Computed values

formula, symmetry, case, method, total energy per atom referenced to zero strain [meV per atom], uniaxial normal stress (compression negative) [GPa]
TaNb2Co2Al7, Cm, +0.75% uniaxial strain along [010], PET-OMat-S (machine-learned potential), 0.638, 1.800
Sr2CuF6, Cmce, "under uniaxial strain of +1% in the [100] direction, other dimensions fixed", PET-OMat-S (machine-learned potential), 0.585, 1.195